| crystal | case | functional | remark | result |
|---|---|---|---|---|
| magnesium monoxide (MgO) | Na–Li defect pair (Na_{Mg}–Li_{Mg}), charge -1, spin 1/2, about Cs symmetry, nucleus: Mg with 6 O at 2.03 to 2.12 Å, 2.11 Å from the atom with the most spin | DFT-HSE06 | HSE06, which gave the structure, may spread the hole too far; the isotropic part lacks core polarization | ²⁵Mg isotropic hyperfine coupling constant 4.91 MHz; ²⁵Mg axial hyperfine parameter b (A∥ = a + 2b) -0.64 MHz |
| near-interfacial nitrogen vacancy in the Si3N4/Si(111) system | 3-coordinated site (all Si) in amorphous Si3N4, 2.4 Å away from interface 1 | DFT-HSE06 | one site in one model; one charge is only metastable; the defect moves or rebonds away from this site; this method missed its lab check | thermodynamic transition level ε(0/-1) relative to the valence band maximum of amorphous Si3N4 1.30 eV; Ec − E(0/-1), amorphous Si3N4 3.14 eV |
| gaseous TeH(OtBu) | name: (tert-butoxo)hydridotellurium | ωB97M-V//ωB97X-D3(BJ) | not checked against measurements | vertical IP 8.30 eV; electron affinity (adiabatic) 0.75 eV; vertical electron detachment energy of the anion 1.92 eV |
| near-interface interstitial H atom in the pseudomorphic In0.5Ga0.5As-on-InP(001) stack | 1.1 Å deep on the InP side of interface 1, q = +1 bonds to 1 P, q = -1 bonds to 2 In | DFT-HSE06 | one site in one model; one charge is only metastable; its depth differs with its charge; this method missed its lab check | energy of the +1/0 transition level relative to the valence-band edge of In0.5Ga0.5As 1.10 eV; CTL (+1/0) depth below the In0.5Ga0.5As CBM -0.59 eV; energy of the +1/0 transition level relative to the valence-band edge of InP 1.57 eV; CTL (+1/0) depth below the InP CBM -0.24 eV; energy of the +1/-1 transition level relative to the valence-band edge of In0.5Ga0.5As 0.80 eV; CTL (+1/-1) depth below the In0.5Ga0.5As CBM -0.29 eV |
| gallium monoarsenide (GaAs) | vacancy–Te defect pair (V_{Ga}–Te_{As}), net charge -1, electron spin 1/2, roughly Cs local symmetry | DFT-HSE06 | sensitive to the k-mesh | summed spin population Σρ(As) 0.86 electrons; summed spin population Σρ(Ga) 0.13 electrons; summed spin population Σρ(Te) 0.01 electrons |
| β-Si3N4(0001) surface with 6.0 NH2 and 6.0 NH groups per nm² | etch step (*N)2TiF2 + HF(g) + H2O(g) → (*N)TiF3 + *NH + H2O(g) (HF breaking the Ti-N back bond, with H2O as the proton's relay; once the site has reacted with 1 HF; Ti in place of the reacting Si atom; the site also has a dative bond to *NH2), cell area 1.50 nm² | HSE06-D3(BJ)//r2SCAN+rVV10 | not checked against measurements; other bonds change too | ΔE (separated reactants → separated products, best site) -1.45 eV |
| H3O⁺-mediated In–N bond hydrolysis in In(OH)F(H2O)–NHIn(OH)2(H2O) (InN cluster model) in aqueous solution | hydrolysis reaction, 3 additional explicit waters, etchant concentration 1 mol/L | ωB97M-V/SMD//B3LYP-D4 | this method missed its lab check; includes the metal's uptake of water; the metal may hold too few waters; forms with a further bridge, which can be much lower, were left out | electronic energy of the transition state relative to the separated reactants (In-N breaks and H transfer) -89.1 kJ/mol; electronic energy change from the isolated reactants to the product complex -161.3 kJ mol⁻¹ |
| amorphous In-Ga-Zn oxide (In:Ga:Zn = 5:1:3) | Zn atom (bonded to 4 O at 1.90 to 2.10 Å), defect-free, quenched sample 6 | LAK on r2SCAN geometries | such values missed their lab check; a learned potential made the glass | ⁶⁷Zn quadrupolar coupling constant C_Q -28.4 MHz |